1. ordered K₀.₅Rb₀.₅BiF₄ (#10): PBEsol (remark: doubtful) reciprocal of the direction-averaged inverse hole effective mass 2.925 m_0
2. alpha-hexaboron monoxide: r2SCAN+rVV10 (remark: doubtful) reciprocal of the direction-averaged inverse hole effective mass 0.508 m_0
3. MgIn₂SiO₆ (#87): LDA (remark: doubtful) reciprocal of the direction-averaged inverse hole effective mass 2.379 m_0
4. Sr₂BiTaO₆ (#148): PBEsol reciprocal of the direction-averaged inverse hole effective mass 0.483 m_0
5. ZrSSe, two-dimensional structure: PBEsol (remark: doubtful) reciprocal of the direction-averaged inverse hole effective mass 1.605 m_0
6. InGaAlP₃ (#8), uniaxially strained by +0.5% along [010]: PBE+D3(BJ) reciprocal of the direction-averaged inverse hole effective mass 0.246 m_0
7. ordered K₀.₅Li₀.₅O₄I (#166), under 7.5 GPa pressure: GLLB-SC (remark: doubtful) reciprocal of the direction-averaged inverse hole effective mass 2.113 m_0
8. MgB2HfO6 (R-3): LDA reciprocal of the direction-averaged inverse hole effective mass 2.077 m_0
9. TiSiO4 (Pmc21): SCAN (remark: doubtful) reciprocal of the direction-averaged inverse hole effective mass 1.681 m_0
10. LaBiAl₂O₆ (#132), -3% (001) biaxial strain, out-of-plane dimension fixed: r2SCAN reciprocal of the direction-averaged inverse hole effective mass 0.612 m_0, strain-induced change in total energy 32.42 meV per atom, ⟨σ∥⟩ (tension positive) -16.86 GPa
11. GaAl₂P₃ (#156): LDA reciprocal of the direction-averaged inverse hole effective mass 0.280 m_0
12. LiC (#71), biaxially strained by -0.75% in the (100) plane: GLLB-SC reciprocal of the direction-averaged inverse hole effective mass 1.828 m_0
13. ordered W₀.₇₅Mo₀.₂₅O₂ (#44): rev-vdW-DF2 reciprocal of the direction-averaged inverse hole effective mass 0.477 m_0
14. zincblende aluminum monophosphide (#216): PBEsol reciprocal of the direction-averaged inverse hole effective mass 0.344 m_0
15. MoSeTe, sheet, +2.4% biaxial strain in its plane: GLLB-SC reciprocal of the direction-averaged inverse hole effective mass 0.565 m_0
16. ScSi₂TaO₈ (#119), uniaxially strained by +1% along [001]: PBE reciprocal of the direction-averaged inverse hole effective mass 2.478 m_0, strain-induced change in total energy 1.281 meV per atom, σ (uniaxial, tension positive) 3.770 GPa
17. ordered Ge₀.₂₅Si₀.₇₅O₂ (#12), biaxially strained by -1% in the (010) plane: PBE reciprocal of the direction-averaged inverse hole effective mass 1.272 m_0, strain-induced change in total energy 2.383 meV per atom, ⟨σ∥⟩ (tension positive) -4.457 GPa
18. Pb2HfSnO6 (Pmm2): optB88-vdW (remark: doubtful) reciprocal of the direction-averaged inverse hole effective mass 0.715 m_0
19. ordered Mo₀.₇₅W₀.₂₅S₂ (#44), under uniaxial strain of +1.5% in the [100] direction, other dimensions fixed: r2SCAN reciprocal of the direction-averaged inverse hole effective mass 0.646 m_0
20. InGaO₃ (#161), +3% (0001) biaxial strain, out-of-plane dimension fixed: AM05 (remark: doubtful) reciprocal of the direction-averaged inverse hole effective mass 1.677 m_0
21. BP (P-6m2), -2% biaxial strain in the (0001) plane: LDA (VWN) (remark: doubtful: the k-points may have missed a band edge, or a crossing of bands) reciprocal of the direction-averaged inverse hole effective mass 0.180 m_0
22. SiC3O8 (C2): PBEsol reciprocal of the direction-averaged inverse hole effective mass 1.788 m_0
23. SbI3 (P63), -1.2% uniaxial strain along [11-20]: GLLB-SC reciprocal of the direction-averaged inverse hole effective mass 2.642 m_0
24. ordered In₀.₇₅Al₀.₂₅P (#6): rev-vdW-DF2 reciprocal of the direction-averaged inverse hole effective mass 0.219 m_0